Simulation summary

Ti3TaCo2 (P4/mmm)
functional: r²SCAN
CIELAB lightness L*: 77
redness (a*): 2
b* (CIELAB color): -1
C* (CIELAB color): 3

Chevrel-type CdMo6Se8
functional: r²SCAN
CIELAB lightness L*: 72
redness (a*): -2
b* (CIELAB color): 5
C* (CIELAB color): 5

LaCeRu2Sn2 (Cm)
functional: r²SCAN
CIELAB lightness L*: 75
redness (a*): 1
b* (CIELAB color): 2
C* (CIELAB color): 2

Bi7Sb3 (R3m, no. 160)
functional: r2SCAN+rVV10
CIELAB lightness L*: 90
redness (a*): -2
b* (CIELAB color): -2
C* (CIELAB color): 3

Ag5Zn7 (C2/m)
functional: r²SCAN
CIELAB lightness L*: 88
redness (a*): 0.00
b* (CIELAB color): 1
C* (CIELAB color): 1

AlB2-type B2Zr
functional: r²SCAN
CIELAB lightness L*: 78
redness (a*): -1
b* (CIELAB color): 3
C* (CIELAB color): 3

In12Sn3Bi (P4/mmm)
functional: r²SCAN
CIELAB lightness L*: 94
redness (a*): -1
b* (CIELAB color): 0.00
C* (CIELAB color): 1

Al7Ga2Y3 (Cmmm, no. 65)
functional: r²SCAN
CIELAB lightness L*: 80
redness (a*): 1
b* (CIELAB color): -2
C* (CIELAB color): 2

CaPd6Au5 (Immm)
functional: r²SCAN
CIELAB lightness L*: 79
redness (a*): 1
b* (CIELAB color): 2
C* (CIELAB color): 2

HfIrPtCu (Pmmm)
functional: r²SCAN
CIELAB lightness L*: 81
redness (a*): 0.00
b* (CIELAB color): -1
C* (CIELAB color): 1

In7Sr2 (P-3m1, no. 164)
functional: r²SCAN
CIELAB lightness L*: 85
redness (a*): 3
b* (CIELAB color): 1
C* (CIELAB color): 3

GaPd5Y6 (Cmmm, no. 65)
functional: r²SCAN
CIELAB lightness L*: 72
redness (a*): 4
b* (CIELAB color): 16
C* (CIELAB color): 16

AsHf4N2Sn (P-6m2, no. 187)
functional: r²SCAN
CIELAB lightness L*: 80
redness (a*): -2
b* (CIELAB color): 3
C* (CIELAB color): 4

BIn2Ir2 (Immm, no. 71)
functional: r²SCAN
CIELAB lightness L*: 71
redness (a*): 5
b* (CIELAB color): 12
C* (CIELAB color): 13

B4LuNb (P6/mmm, no. 191)
functional: r²SCAN
CIELAB lightness L*: 78
redness (a*): 0.00
b* (CIELAB color): 3
C* (CIELAB color): 3

Co4RhZr (F-43m, no. 216)
functional: r²SCAN
CIELAB lightness L*: 79
redness (a*): 3
b* (CIELAB color): -3
C* (CIELAB color): 4

Ir3Pt (P4/mmm)
functional: r²SCAN
CIELAB lightness L*: 90
redness (a*): 0.00
b* (CIELAB color): 1
C* (CIELAB color): 1

IrNiW2 (Pmmm, no. 47)
functional: r²SCAN
CIELAB lightness L*: 82
redness (a*): 0.00
b* (CIELAB color): 3
C* (CIELAB color): 3

AuSb2Se (C2/m, no. 12)
functional: r²SCAN
CIELAB lightness L*: 94
redness (a*): 0.00
b* (CIELAB color): 5
C* (CIELAB color): 5

IrMg4 (I4/m, no. 87)
functional: r²SCAN
CIELAB lightness L*: 80
redness (a*): -3
b* (CIELAB color): 5
C* (CIELAB color): 6

Au2CaMgZn2 (P-3m1, no. 164)
functional: r²SCAN
CIELAB lightness L*: 85
redness (a*): -6
b* (CIELAB color): 20
C* (CIELAB color): 21

InNi2Ti (P4/mmm, no. 123)
functional: r²SCAN
CIELAB lightness L*: 75
redness (a*): 2
b* (CIELAB color): -2
C* (CIELAB color): 3

HfNbTe4 (P-3m1)
functional: r2SCAN+rVV10
CIELAB lightness L*: 65
redness (a*): 9
b* (CIELAB color): 7
C* (CIELAB color): 12

BaCu12Si6 (R-3m, no. 166)
functional: r²SCAN
CIELAB lightness L*: 78
redness (a*): -1
b* (CIELAB color): 4
C* (CIELAB color): 4